First-principles data

PBEsol ΔSCF on HSE06 geometries run on Si4O5N2 on Si(001), Si atom (bonded to 2 O at 1.64 to 1.67 Å, 1 N at 1.73 Å and 1 Si at 2.42 Å; 1.5 Å from the defect's centre; 1.5 Å into the amorphous Si4O5N2 from the interface) at an N vacancy (charge 0; spin moment 1 μB; 0.4 Å into the amorphous Si4O5N2 from the interface) in a stack (remark: atoms' shifts narrowly missed their lab check; one small model of the interface; the frozen core made Si's shifts 12% too large in test molecules) finished: initial-state part of the Si 2p shift (relative to the same atom without the defect) = 0.15 eV, final-state (screening) part of the Si 2p shift (relative to the same atom without the defect) = -0.61 eV